Computed values

DFT (r2SCAN) predicts that V3Fe2 in No. 123 has a wavelength (dip in reflectance) of 520 nm and a reflectance (dip in reflectance) of 50 %.

r2SCAN+U predicts that KNpO2(NO3)3 in No. 15 has a volume of 14.3 Å³/atom.

DFT (r2SCAN) gives Hf2In in I4/mmm an electrons per atom (filled shells, Hf 5d) of 3.0, a band centre from the Fermi level (filled shells, Hf 5d) of -1.79 eV, an electrons per atom (filled shells, In 5s) of 1.0, a band centre from the Fermi level (filled shells, In 5s) of -6.18 eV, an electrons per atom (filled shells, In 5p) of 2.3 and a band centre from the Fermi level (filled shells, In 5p) of -3.01 eV.

DFT (r2SCAN) predicts that VAlB4 in No. 191 has a largest spin moment within a sphere of 0.66 μB.

DFT (r2SCAN) predicts that V6MoSi in No. 200 (remark: metallic, and in good metals electrons carry most of the heat) has a bulk over shear modulus of 2.76, a longitudinal sound speed of 6.77 km/s, a transverse sound speed of 3.35 km/s, a mean sound speed of 3.76 km/s, a Debye temperature of 471 K and a minimum lattice thermal conductivity of 1.3 W/(m K).

r2SCAN+U predicts that Ba2Co4O7Cl in No. 2 has a formation energy of -1.82 eV/atom.

DFT (r2SCAN) gives SrAu2In2 in No. 62 a calculated band gap with spin-orbit coupling of 0.00 eV.

r2SCAN+rVV10 gives Rb5BrCl4 in No. 12 a hole mass (along b) of 1.8 m_e and a hole mass (along a) of 44 m_e.

DFT (r2SCAN) predicts that AgAuS4 in No. 13 has a hole mass (at 8° from a) of 0.47 m_e, a hole mass (at 8° from the normal to the ab plane) of 0.55 m_e and a hole mass (along b) of 1.1 m_e.

hybrid DFT (HSE06) gives C13H18N2O in No. 4 a calculated least direct gap of 4.45 eV and a calculated band gap with spin-orbit coupling of 4.45 eV.

DFT (r2SCAN) predicts that Ca2Ni3Sn2 in No. 51 has a calculated band gap with spin-orbit coupling of 0.00 eV.

r2SCAN+rVV10 predicts that KScSn2Cl8 in P-1 has a volume of 26.9 Å³/atom.